crystal & symmetry & system & functional & remark & result \\
\hline
tantalum disilicide & #180 & vacancy-mediated Pt diffusion, at a Ta lattice site with a paired Ta vacancy, rich limits bounded by the pure elements or by spontaneously forming vacancies, no competing compounds included & RPBE on r2SCAN geometries & the same calculation in r2SCAN missed its lab check; an upper bound; diffusion in real samples may be far faster & activation energy of diffusion with equilibrium vacancies (Ta-rich) 8.05 eV; activation energy of diffusion with equilibrium vacancies (Si-rich) 6.72 eV \\
TaC & Fm-3m & Ag migration by the vacancy mechanism, on Ta's site, paired with a vacancy of Ta, rich limits set by the pure elements or spontaneous vacancies, ignoring other compounds & PBEsol on r2SCAN geometries & the same calculation in r2SCAN missed its lab check; diffusion in real samples may be far faster & activation energy of diffusion with equilibrium vacancies (Ta-rich) 7.89 eV; activation energy of diffusion with equilibrium vacancies (C-rich) 7.46 eV \\